Calculated properties

## Ba3CaP2Br2 (Cm)
r2SCAN+rVV10 results
valence-band separation E_v1 − E_v2: 0.03 eV

## Na2KAsBr6 (R3)
r2SCAN+rVV10 results
electron effective mass: 5.00 m₀